Simulation summary

According to LDA, Pb on the Sb site (Pb_Sb) (site 2 of 4) in Sb4S5Se (No. 1) (1 out of 12) (remark: doubtful: it includes the strain energy of another functional's geometry) has a substitution energy of -0.22 eV.

At the PET-OMat-S (machine-learned potential) level, a (001) slab of LaMnSi2 (No. 63) (thickness t = 4.0 Å) shows a surface energy of 1.30 J/m².

According to PET-OMAD-S (machine-learned potential), In5GaP6 (No. 157) has a longitudinal speed of sound in a polycrystal of 4.799 km/s, a transverse speed of sound in a polycrystal of 2.591 km/s and an elastic Debye temperature of 296.6 K.

As measured, ScAlO3 (perovskite, Pnma) has a density of 4.28 g/cm³. According to r2SCAN, scandium aluminate (No. 74) has a density of 4.197 g/cm³, a mean distance to the nearest neighbour of 1.914 Å, a lattice constant a of 5.120 Å, a lattice constant b of 7.393 Å, a lattice constant c of 5.015 Å and a mean distance from Sc to its 5 nearest neighbours of 2.134 Å.

According to PBE+D3(BJ), Zr2TiSnN4Cl4 (No. 42) has a mean distance from Sn to its 4 nearest neighbours of 2.233 Å.

According to PBEsol, ScGa3Al4N8 (No. 166) (remark: doubtful: it includes the strain energy of another functional's geometry) has an energy of mixing from ScAlN2 and GaAlN2 in the R-3m structure of 9.134 meV/atom.

According to rev-vdW-DF2, a free-standing 2D crystal of GST124 (No. 160) (1-layer) has a mean distance to the nearest neighbour of 2.981 Å, a height between the outermost atoms of 11.10 Å and a lattice constant a of 4.243 Å.

According to PBEsol, Pb on the In site (Pb_In) (next to 4 As) in In3PAs2 (No. 119) (6.67% Pb doping, -1.5% biaxial strain in the (001) plane) has a lattice constant a of 4.198 Å, a lattice constant c of 18.49 Å, a mean distance from the doped site to its 4 nearest neighbours of 2.727 Å and a change in volume per atom of 1.333 %.

Experiment gives SnSe2 (P-3m1) a formation enthalpy of -125 kJ/mol (298 K). According to revPBE, tin diselenide (No. 227) (remark: doubtful: it includes the strain energy of another functional's geometry) has an energy of formation of -0.29 eV per atom.

According to PBE, CdInGaSe4 (No. 82) (remark: doubtful) has a mean electronic relative permittivity of 7.634.

At the PBEsol level, a (110) slab of TaW (No. 67) (thickness t = 7.9 Å) shows a surface energy of 3.47 J/m².

According to rev-vdW-DF2, Sn2Ge2Se3Te (No. 6) has a mean spacing of the layers of 11.84 Å.

According to PBEsol0, a neutral Ga vacancy (V_Ga) (next to 2 As and 2 P) in In2Ga3P2As3 (No. 8) (30 atoms per supercell) (remark: doubtful) has a net spin moment of the cell of 2.998 μB.

According to PBEsol, a neutral Br vacancy (V_Br) in Cs3BrI2 (No. 65) (supercell size: 24 atoms, reference: pure elements) has a defect formation energy of 4.12 eV.

At the PBE+D3(BJ) level, Cd on the Ga site (Cd_Ga) (site 2 of 6) in In2Ga6Se5S3 (No. 156) (x_Cd = 5.56%) shows a lattice constant a of 3.787 Å, a lattice constant c of 31.51 Å, a mean distance from the doped site to its 4 nearest neighbours of 2.603 Å and a change in volume per atom of 0.189 %.

At the PBE level, a (110) slab of rock-salt manganese(II) oxide (No. 225) (thickness t = 4.7 Å) (remark: not the ground state) shows a mean distance to the nearest neighbour of 2.124 Å, a distance between the film's outermost nuclei of 3.032 Å and a shortest distance between two atoms of 2.064 Å.

According to rSCAN, a (010) slab of Hg2ZnTe3 (No. 44) (thickness t = 13.8 Å) (remark: doubtful: it includes the strain energy of another functional's geometry) has a surface energy of 0.15 J/m².

According to r2SCAN, a (10-10) slab of Li2HCl (No. 166) (thickness t = 5.8 Å) has a surface energy of 0.19 J/m².

According to SevenNet-l3i5+D3(BJ) (machine-learned potential), the (11-20) surface of Sc2O3 (R3m) (10.2 Å film) has a surface energy of 1.02 J/m².

According to PBEsol, Zn on the Pd site (Zn_Pd) (site 1 of 3) in PdPtGe (No. 6) (x_Zn = 11.1%) has a density of states within about 0.4 eV of the Fermi level of 0.186 states/eV per atom.

At the PBE level, a free-standing 2D crystal of La2O2Bi2Se3S shows a hole mass (harmonic mean over directions) of 0.147 m_e.

According to LDA, a neutral Si vacancy (V_Si) (site 6 of 6) in Ge2Si3 (No. 160) (40-atom cell, Ge-rich growth conditions) (remark: doubtful: it includes the strain energy of another functional's geometry) has a defect formation energy of 2.64 eV.

According to PBEsol, TiGe3O8 (No. 3) has a density of 5.745 g/cm³, a mean distance to the nearest neighbour of 1.873 Å, a lattice constant a of 4.403 Å, a lattice constant b of 5.369 Å, a lattice constant c of 4.816 Å and a β of the conventional cell of 91.01 °.

According to LDA, a (11-20) slab of AlBN2 (No. 160) (thickness t = 8.6 Å) has an ionization potential of 5.31 eV.